Simulation summary

compound & symmetry & system & functional & longitudinal (P-wave) modulus fed into AMSET [GPa] \\
\hline
Rb2Sn2O3 & R-3m & - & strained cells' stresses (r2SCAN+rVV10) & 65 \\
beta-sodium gallate & - & - & strained cells' stresses (r2SCAN+rVV10) & 127 \\
Cu2BeSiTe4 & I-4 & temperature: 600, bands: hse06, carriers: holes, doping: 19 & strained cells' stresses (r2SCAN+rVV10) & 107 \\
Sb2Te3 & Pnma & - & strained cells' stresses (r2SCAN+rVV10) & 36 \\
cubic Na3SbSe4 & I-43m & - & strained cells' stresses (r2SCAN+rVV10) & 33 \\
Ca3(BO3)P & P63/mmc & - & strained cells' stresses (r2SCAN) & 137 \\
Sb2S3 & Pnma & - & strained cells' stresses (r2SCAN+rVV10) & 51 \\
Mg2Sn2As3P & C2 & - & strained cells' stresses (r2SCAN) & 91 \\
Ga4SnSb2Te & I-42m & - & strained cells' stresses (r2SCAN) & 89 \\
Ag2HgGeS4 & Pc & - & strained cells' stresses (r2SCAN) & 77 \\
AlS & R3m & - & strained cells' stresses (r2SCAN) & 46 \\
CuIn3P2S2 & Fmm2 & temperature: 600, bands: hse06, carriers: electrons, doping: 19 & strained cells' stresses (r2SCAN) & 108 \\
zinc orthostannate & P4122 & temperature: 600, bands: hse06, carriers: holes, doping: 19 & strained cells' stresses (r2SCAN+rVV10) & 255 \\
CaZn2P2 & P-3m1 & temperature: 600, bands: hse06, carriers: holes, doping: 19 & strained cells' stresses (r2SCAN) & 142 \\
Ga2Te2Se & Cc & temperature: 600, bands: hse06, carriers: electrons, doping: 19 & strained cells' stresses (r2SCAN+rVV10) & 57 \\
Li2HgSnTe4 & I-42m & - & strained cells' stresses (r2SCAN+rVV10) & 43 \\
germanium ditelluride & P21/c & temperature: 900, bands: hse06, carriers: holes, doping: 19 & strained cells' stresses (r2SCAN+rVV10) & 24 \\
RaTa8O14 & Pbam & - & strained cells' stresses (r2SCAN) & 372 \\
Cu2MgSiSe4 & Pmn21 & - & strained cells' stresses (r2SCAN+rVV10) & 102 \\
AgAlSeS & Cc & - & strained cells' stresses (r2SCAN+rVV10) & 87 \\
In2SbP & I-42d & - & strained cells' stresses (r2SCAN) & 92 \\
BaTe3 & P-421m & - & strained cells' stresses (r2SCAN+rVV10) & 56 \\
CuPN2 & I-42d & - & strained cells' stresses (r2SCAN+rVV10) & 372 \\
ordered InTe0.5Se0.5 & P-6m2 & - & strained cells' stresses (r2SCAN+rVV10) & 45 \\
beta-gallium(II) sulfide & - & temperature: 300, carriers: holes, doping: 19 & strained cells' stresses (r2SCAN+rVV10) & 64 \\
Cu2Al2TeS3 & C2 & - & strained cells' stresses (r2SCAN) & 124 \\
BeSiAsP & Cc & - & strained cells' stresses (r2SCAN) & 185 \\
wurtzite-stannite CZGS & Pmn21 & - & strained cells' stresses (r2SCAN) & 121 \\
Ga4GeSb2Se & I-42m & temperature: 600, carriers: electrons, doping: 19 & r²SCAN & 101 \\
La2HgS4 & C2/m & - & strained cells' stresses (r2SCAN) & 69 \\
Ba3NbAs3O & Pnma & - & strained cells' stresses (r2SCAN+rVV10) & 64 \\
Cu2HgSiS4 & I-42m & temperature: 600, carriers: holes, doping: 19 & r²SCAN & 121 \\